[r2SCAN with HSE06 band edges] Lu3ScO6 (R-3), zirconium-for-scandium substitution (Zr_Sc), site 3b at 0 0 0.5 (remark: further charges may be stable): number of unpaired spins in charge state +1 = 0.00, number of unpaired spins in charge state 0 = 1, number of unpaired spins in charge state -1 = 0.00, number of unpaired spins in charge state -3 = 0.00